Calculated properties

Compound  System  Theory  Result
TS2 of Si-N scission by H3PO4(aq) (silicon nitride modeled as the cluster SiH(OH)2-NHSiH3)  3 further explicit waters, etchant at 1 mol/L, associative path; at this point: Si-N breaks  B3LYP-D4/C-PCM  Si–N distance to the leaving group 2.504 Å; magnitude of the unstable-mode frequency 95 cm-1
first transition state in the aqueous cleavage of the Si-N bond of Si(OH)3-NH2 (a cluster model of silicon nitride) by water  6 further explicit waters, in pure water, associative path; at this point: Si-O forms  B3LYP-D4/C-PCM  Si–N distance to the leaving group 1.913 Å; magnitude of the unstable-mode frequency 144 cm-1; forming Si–O bond distance 2.259 Å; angle θ between the incipient bond and the bond to the leaving group (LG) 171 °
second transition structure in the reaction where the H2PO4⁻ anion cleaves the Si–N bond of Si(NHSiH3)3–NH2 (a molecular model of silicon nitride) in water  3 further explicit waters, etchant at 1 mol/L, associative path; at this point: Si-N breaks  B3LYP-D4/C-PCM  Si–N distance to the leaving group 2.677 Å; magnitude of the unstable-mode frequency 70 cm-1
seventh transition state in the aqueous cleavage of the Si-N bond of Si(NH2)2F-NHSiH3 (a cluster model of silicon nitride) by acetic acid  3 further explicit waters, etchant at 1 mol/L, associative path; at this point: Si-N breaks  B3LYP-D4/C-PCM  Si–N distance to the leaving group 2.704 Å; magnitude of the unstable-mode frequency 88 cm-1